crystal, case, method, remark, "log10 of the net rate per site in s⁻¹ at 150 °C, ignoring competing reactions", "log10 of the net rate per site in s⁻¹ at 250 °C, ignoring competing reactions", "log10 of the net rate per site in s⁻¹ at 350 °C, ignoring competing reactions"
clean Ru(0001), "reaction [C2F3O2]* + Ru(EtCp)2 → EtCp* + [C2F3O2]Ru(EtCp)* (Ru(EtCp)2 = bis(ethylcyclopentadienyl)ruthenium) at a full inhibitor layer of CF3COOH (bound by CF3COOH → C2O2F3* + ½ H2; 6.3 per nm²), 1.57 nm² cell, gas at 10 Pa", transition-state theory on optB88-vdW//r2SCAN+rVV10, "not checked against measurements; a structure isn't fully relaxed; a surface atom is drawn up, over an unknown barrier; from a constrained structure, not a true saddle; its electronic state is in doubt; the final products' energy is unknown; with estimated vibrations", -99.9, -81.2, -68.3
bare TiN(100), "reaction Ru(EtCp)2 → C14H17Ru* + H* (by C-H scission, on the surface's metal atoms; Ru(EtCp)2 = bis(ethylcyclopentadienyl)ruthenium) at a full inhibitor layer of trimethoxy(propyl)silane (bound by Si(nPr)(OMe)3 → SiC5H13O2* + CH3O*; 1.7 per nm²), 1.78 nm² cell, gas at 10 Pa", transition-state theory on rev-vdW-DF2//r2SCAN+rVV10, "not checked against measurements; assumes that the H is carried off; from a constrained structure, not a true saddle; its electronic state is in doubt; other bonds change too; with estimated vibrations", -20.5, -16.9, -14.3